Computed values

1. H-elimination step cyclo[CCH(O)CH2CH2CHCHCH2CH2]* → cyclo[CCH(O)CH2CH2CCHCH2CH2]* + H* on an Ir(100) slab: harmonic transition-state theory on r²SCAN+rVV10//rev-vdW-DF2 (remark: the same calculation in rev-vdW-DF2 missed its lab check on barriers) decadic logarithm of the forward rate coefficient in s⁻¹ at 200 °C 13.0, decadic logarithm of the forward rate coefficient in s⁻¹ at 300 °C 13.1, decadic logarithm of the forward rate coefficient in s⁻¹ at 400 °C 13.1, log10 of the site-normalized backward rate constant in s⁻¹ at unit coverages, 300 °C 6.5
2. step CH3CH2OH* → CH3CHOH* + H* on hfac-precovered Rh(111) (1.3 hfac/nm²), 1.57 nm² cell, hfac: hexafluoroacetylacetonate: harmonic transition-state theory on r²SCAN+rVV10//rev-vdW-DF2 (remark: the same calculation in rev-vdW-DF2 missed its lab check on clean surfaces' barriers; the slab's lower magnetic state isn't used) decadic logarithm of the forward rate coefficient in s⁻¹ at 200 °C 5.6, decadic logarithm of the forward rate coefficient in s⁻¹ at 300 °C 6.9, decadic logarithm of the forward rate coefficient in s⁻¹ at 400 °C 7.8, log10 of the site-normalized backward rate constant in s⁻¹ at unit coverages, 300 °C 5.8